First-principles data

At the r2SCAN+rVV10 level, the reaction Ga-O + H2O → Ga-OH + H-O of one molecule with one Ga-O bond in non-crystalline InGaZnO4 (unperturbed glass, typical 1.84 Å Ga–O bond, attacked Ga bonded to 4 O, the O that leaves bonded to 2 Ga and 1 Zn at 115° and 122° to the bond) (remark: a learned potential made the glass) shows an attacked-Ga Bader charge of 1.90 e and a Bader charge q(O) of the leaving atom of -1.29 e.
At the r2SCAN+rVV10 level, the reaction Ga-O + HF → Ga-F + H-O of one molecule with one Ga-O bond in non-crystalline Ga2O3 (product structure, from one representative bond of length 2.01 Å between the attacked Ga (bound to 6 O) and the departing O (bound to 3 Ga, at 107° and 131° to the bond)) (remark: a learned potential made the glass; other bonds change too; the molecule falls apart with no barrier; the attacked bond doesn't fully break) shows an attacked-Ga Bader charge of 2.01 e, a Bader charge q(O) of the leaving atom of -1.29 e, a Bader charge of the molecule-derived F of -0.79 e and a partial charge (Bader) on the transferred H of 0.64 e.